Calculated properties

[HSE12] tetragonal Fe3WSi2 [P4/mmm], +1.5% [100] uniaxial strain: computed band gap E_g = 0.00 eV